First-principles data

1. TiVC2 (space group No. 166): r2SCAN density of states within about 0.2 eV of the Fermi level 0.413 states/eV per atom, mean Fermi velocity 4.235 10⁵ m/s
2. GeSe, point defect As(Se) in a sheet, -1% in-plane biaxial strain, 1 in 16 substituted: PBE net spin moment of the cell 1 μB, largest spin moment on one atom 0.182 μB
3. AlGa5As6 (space group Cm), (010) surface, 6.1 Å film: LDA (remark: doubtful: it includes the strain energy of another functional's geometry) surface energy 0.83 J/m2
4. In2Ga3As5 (space group No. 160), (11-20) facet, 6.2 Å slab: r2SCAN (remark: doubtful: it includes the strain energy of another functional's geometry) surface energy 0.64 J/m2